Calculated properties

(0001)-oriented α-quartz SiO2 taken from a bare surface of siloxane bridges to a loading of 1.4 adsorbed HF per nm², surface unit cell of 1.44 nm² / r2SCAN+rVV10 (remark: a rebuilt layer, which a real surface needn't reach) / mean Bader charge before modification of surface O bonded to 1 H of the added atoms -1.68 e / post-modification mean Bader charge of surface O bound to 1 added H -1.49 e / mean interatomic distance, prior to modification, along the O–Si back bonds that stay intact, for surface O binding 1 added H 1.623 Å / dbb(O–Si), mean over intact back bonds, after modification, surface O bonded to 1 added H 1.602 Å
amorphous Ga2O3, over 5 cells of 105 atoms / PBE0-D3(BJ) on r2SCAN+rVV10 geometries (remark: a learned potential made the glass) / computed Γ-point bandgap (median, with band-tail states) 4.38 eV
amorphous oxide with a metal composition of In:Ga:Zn = 3:1:1, O atom (bonded to 1 In and 2 Zn; 2.95 Å from the defect) at interstitial H (charge +1; as a hydroxyl; nearest metals In at 2.6 Å, In at 2.6 Å, In at 3.0 Å, Ga at 3.2 Å and In at 3.8 Å) / r2SCAN meta-GGA (remark: such values missed their lab check; a learned potential made the glass; the sign means little, as η is near 1) / ¹⁷O QCC (C_Q) 3.86 MHz / EFG asymmetry parameter η 0.98
reaction SiCl2OH* → SiCl2* + OH* on Mo/Si-terminated tetragonal MoSi2(110) / r2SCAN+rVV10//rev-vdW-DF2 (remark: the same calculation in rev-vdW-DF2 missed its lab check) / Ea from the adsorbed reactant 0.61 eV
a free-standing (011) film of 3 cation layers cut from non-polar orthorhombic (Pbcn) HfO2, indexed on a 4.9 × 5.7 × 5.2 Å cell, bare / HSE06 on r2SCAN+rVV10 geometries (remark: not checked against measurements; the film left that phase as it relaxed, and what it became depends on the search; the k-mesh can miss a band edge) / ionization energy averaged over both surfaces 8.63 eV / mean of the top- and bottom-surface EAs 3.13 eV / computed energy gap (counting any surface states) 5.50 eV
free-standing (001)-oriented anatase TiO2 film (I41/amd, 6 cation layers thick), (2×2) surface cell of 57 Å², 1 H2O adsorbed per side / LDA on r2SCAN+rVV10 geometries (remark: not checked against measurements; sensitive to the arrangement of H) / absolute difference in E_vac between the top and bottom surfaces 0.00 eV
Al adatom defect in free-standing monolayer GaSe / r2SCAN+rVV10 (remark: such values missed their lab check) / (+2/+1) level relative to the valence band maximum -0.73 eV / (+2/+1) level's depth below the conduction band minimum 3.32 eV / ε(+2/+1) − E_vac -6.81 eV / (+1/−1) level relative to the valence band maximum 1.93 eV / (+1/−1) level's depth below the conduction band minimum 0.66 eV / ε(+1/-1) − E_vac -4.15 eV
SbH2⁻ + I dissociation channel of electron attachment to an isolated SbH2I molecule / ωB97M-V//ωB97X-D3(BJ) (remark: not checked against measurements) / thermodynamic threshold energy at 0 K 0.68 eV
O vacancy with added NH near the a-Al2O3/a-InGaZnO4 interface, distance from interface 1 into the amorphous Al2O3: 5.1 Å / r2SCAN meta-GGA (remark: one site in one model; this method missed its lab check) / N-H bond length, charge state 0 1.021 Å / nitrogen–hydrogen harmonic stretching wavenumber, charge state 0 3432 cm⁻¹ / anharmonically corrected N-H stretching frequency, q = 0 3286 cm⁻¹ / harmonic N-D stretch wavenumber at charge state 0 2508 cm⁻¹ / anharmonic N-D stretch wavenumber at charge state 0 2429 cm⁻¹
Si(100)-(2×1), with one OH and one H on each dimer, and every OH on the same side of the row, surface Si atom (bonded to H and 3 Si; 2.9 Å below the adsorbate-free surface's top heavy atom) beside reacted H2O2 (split into 2 × OH (on Si)), coverage 0.85 per nm² / HSE06 ΔSCF on r2SCAN+rVV10 geometries (remark: other products may be lower) / Si 2p3/2 BE (vs. E_vac of the adsorbate-free surface, one-point calibration to experiment) 103.55 eV / binding energy offset of the silicon 2p3/2 photoemission peak from the substrate's own peak -0.13 eV
4H-silicon carbide (P6_3mc, No. 186), F in an interstitial position, 4H phase, in the -1 charge state / r2SCAN meta-GGA / average net Bader charge of 3 silicon atoms at a distance of 1.9 Å from the defect centre 2.75 e / average net Bader charge of 6 carbon atoms at a distance of 2.3 Å from the defect centre -2.68 e / average net Bader charge of 3 silicon atoms at a distance of 2.6 Å from the defect centre 2.71 e / average net Bader charge of 3 silicon atoms at a distance of 3.6 Å from the defect centre 2.74 e / average net Bader charge of 2 silicon atoms at a distance of 4.1 Å from the defect centre 2.75 e
copper (Fm-3m, No. 225), cleavage fracture on a (111) plane decorated with Sc_Cu substitutional defects, Sc areal density 4.52 nm⁻², i.e. 1 per 4 in-plane primitive cells, uncharged cell, interlayer spacing 2.06 Å at the cut / r2SCAN+rVV10 on r2SCAN geometries (remark: not checked against measurements) / energy per unit cross-sectional area to cleave into two relaxed surfaces 3.03 J m-2
low-density a-InGaZnO4 model with ρ = 5.53 g·cm⁻³, Zn atom (bonded to 4 O; 3.42 Å from the defect) at an O vacancy (charge 0; the missing O was bonded to 1 In, 2 Ga and 1 Zn; nearest metals Ga at 1.7 Å, Zn at 1.8 Å, In at 2.4 Å, Ga at 2.5 Å and Ga at 3.4 Å) / LAK on r2SCAN geometries (remark: such values missed their lab check; a learned potential made the glass) / QCC C_Q for Zn-67 29.9 MHz
Zn + Xe system (two neutral atoms in free space), lowest-energy state found, with respect to the isolated atoms / scalar-relativistic Hartree-Fock (remark: not checked against measurements) / interaction energy at a separation of 2.2 Å 3.532 eV / interaction energy at a separation of 2.4 Å 2.226 eV / interaction energy at a separation of 2.6 Å 1.438 eV / interaction energy at a separation of 2.8 Å 0.940 eV / interaction energy at a separation of 3 Å 0.614 eV / interaction energy at a separation of 3.25 Å 0.359 eV
aluminum- and gadolinium-doped Pca2_1 ZrO2 with the two dopants on 6.25% and 6.25% of the cation sites respectively and 3.12% of the O sites vacant for charge compensation, cell and ions relaxed to zero stress, single Zr28Al2Gd2O62 SQS cell / HSE06 hybrid DFT (remark: not checked against measurements; a more distorted form of the stress-free polar phase is lower) / ⟨ε∞⟩ 4.49
TiN(111), with a full layer of O in the places of the next N, after adsorbing 6.5 Cl per nm², removal of one surface atom as TiCl3(g), 0.93 nm² cell / rev-vdW-DF2//r2SCAN+rVV10 (remark: not checked against measurements; a rebuilt layer, which a real surface needn't reach; an upper bound) / removal energy at the easiest site found, with any ligands taken from the surface 2.61 eV
Zn-substituted wurtzite BeO (50% cation-site substitution), cell and ions relaxed to zero stress, single Be24Zn24O48 SQS cell / r2SCAN+rVV10 (remark: not checked against measurements) / static dielectric tensor component ε11 = ε22 at constant strain (3 ∥ c) 8.49 / static dielectric constant parallel to c at constant strain, ε∥^S 9.27 / εxx^∞ (x ⊥ c) 3.54 / ε∞,∥ 3.62
Pd3Pb2Se2 (R-3m), r2SCAN structure / HSE06 + Boltzmann transport with a constant mean free path (remark: not checked against measurements) / transverse orbital magnetoresistance ratio averaged over three axes for field times mean free path of 100 T nm 3.0 % / transverse orbital magnetoresistance ratio averaged over three axes for field times mean free path of 1000 T nm 100 % / orbital contribution to the longitudinal magnetoresistance at Bλ = 100 T nm, averaged over x, y and z 1.1 % / orbital contribution to the longitudinal magnetoresistance at Bλ = 1000 T nm, averaged over x, y and z 18 %
loss of one F atom from adsorbed SiClF3 to the Co/Si-terminated CoSi(100) surface, leaving SiClF2* and F* / r2SCAN+rVV10//rev-vdW-DF2 (remark: not checked against measurements; the slab's lower magnetic state isn't used) / reaction energy at infinite separation of the adsorbed species -0.63 eV
SiMe3(NEt2) adsorbed on bare W(110), molecularly adsorbed at 0.88 per nm² / rev-vdW-DF2 (remark: the same calculation in r2SCAN+rVV10 missed its lab check) / adsorption energy E_ads (negative = exothermic) -0.93 eV
gaseous SnH2Cl2, name: dichlorodihydridotin / PBE0-D3(BJ)//ωB97X-D3(BJ) (remark: not checked against measurements) / VIE 10.96 eV / adiabatic ionization energy 10.49 eV / adiabatic electron affinity Eea 1.43 eV / vertical detachment energy (VDE) of the anion 3.06 eV
(Er + Ta)-doped rutile TiO2 (8-f.u. cell, Ti sites substituted with 1 Er and 1 Ta), T = 0 K, single domain, strain fixed at the zero-stress geometry, most favorable configuration found, SG Cm, ideal rutile cell axes, a ≤ b / r2SCAN+rVV10 with PBEsol's Born charges and ε∞ (remark: this method missed its lab check; a very soft mode makes the permittivity uncertain along one axis; the cell is polar, so this may be a frozen ferroelectric's response; undoped rutile TiO2 comes out much too soft) / directionally averaged static relative permittivity εr 180 / static dielectric constant along a 218 / static relative permittivity along the b axis 218 / static relative permittivity along the c axis 105
the reaction CH3OH* → CH2OH* + H* on Si-terminated Mo3Si(110) / optB88-vdW//rev-vdW-DF2 (remark: not checked against measurements) / reaction energy at infinite separation of the adsorbed species 0.43 eV
cyclo[CH2CH2CH2CHCH] adsorbed on Al/Ir-terminated IrAl(110) / rev-vdW-DF2 / zero-point energy change on adsorption (ΔZPE) 0.02 eV / Bader charge on the adsorbate (net) -0.19 e / work function change upon adsorption at one adsorbate per 1.02 nm² -0.84 eV / wavenumber of the stiffest harmonic adsorbate mode 3005 cm⁻¹
calcium disilicide (R-3m, No. 166), C in an interstitial position / LAK + defect scattering theory (remark: not checked against measurements; a host atom left its site as it relaxed) / Δρ0,avg/c in the dilute limit 162 μΩ cm per at.%
gas-phase reaction GeH2(PH3) → GeH2 + PH3 / ωB97M(2)//PBE0-D3(BJ) (remark: not checked against measurements) / reaction enthalpy for bond cleavage at 298 K 83.4 kJ/mol
a-Ta2O5 slab with 4.7 surface OH per nm², reaction O-H* + MoO2Cl2 → O-MoO2Cl* + HCl at a full inhibitor layer of ethanol (bound by EtOH + OH* → C2H5O* + H2O; 4.7 per nm²), less one molecule per cell,, 1.27 nm² surface unit cell / r2SCAN+rVV10 (remark: not checked against measurements; from a constrained structure, not a true saddle; one patch of a glass that a learned potential made; the products lie above the transition state; the slab has a lower form) / apparent barrier (transition state vs. separated reactants) -0.74 eV / change in transition-state energy on inhibition, inhibited minus uninhibited, most favourable site on each surface 0.51 eV
gas-phase dissociation Ga(acac)⁺ → Ga + acac⁺ (rearranged), acac: acetylacetonato / ωB97M-V//ωB97X-D3(BJ) (remark: not checked against measurements) / reaction energy for dissociation at 0 K 4.58 eV
short-circuited metal-insulator-metal stack (metal: Cr(110), insulator: wurtzite GaN(0001)), 8 cation planes thick, bcc Cr strained to fit the film, single domain / PBEsol with a finer k-mesh on r2SCAN+rVV10 geometries (remark: the same calculation in r2SCAN+rVV10 missed its lab check; an interface reacted; sensitive to spin; carriers spilled into the film in r2SCAN+rVV10, so barriers and fields reflect a pinned band edge, not the interface; includes any change in the interface's bonding) / change in electron Schottky barrier height on polarization reversal (P away from minus toward the electrode) -1.42 eV
monoclinic zirconia (P2_1/c, No. 14), pair made of Ge incorporated on the Zr sublattice and the O vacancy, defect charge +2, O site with CN = 3, host d(O–Zr) = 2.05–2.16 Å / r2SCAN meta-GGA / Bader effective charge of an individual O atom at a distance of 2.9 Å from the defect center -1.32 e / average net Bader charge of 2 oxygen atoms at a distance of 3.1 Å from the defect centre -1.33 e / Bader effective charge of an individual O atom at a distance of 3.2 Å from the defect center -1.37 e / average net Bader charge of 2 oxygen atoms at a distance of 3.6 Å from the defect centre -1.32 e / Bader effective charge of an individual O atom at a distance of 3.7 Å from the defect center -1.37 e / Bader effective charge of an individual O atom at a distance of 3.9 Å from the defect center -1.36 e
H at the Ru(0001)/TiN(111) coincidence interface with Ti-terminated TiN, one solute atom per 1.01 nm², with TiN strained 0.3% and 0.3% to fit a 16:13 surface-cell match at 13.9° rotation / RPBE (remark: the same calculation in r2SCAN missed its lab check; an idealized interface, with no sites tried inside the TiN; the conductor would break within itself first) / Rice-Wang change in work of separation per solute atom, solute on the TiN fracture surface (negative if embrittling) -1.09 eV
a-Cu80C20, melt-quench model / DFT (PBEsol) (remark: some light atoms bonded to each other; not fully relaxed; a learned potential made the glass) / shortest C–C nearest-neighbor distance 1.29 Å / closest C···Cu contact 1.84 Å / shortest Cu–Cu nearest-neighbor distance 2.30 Å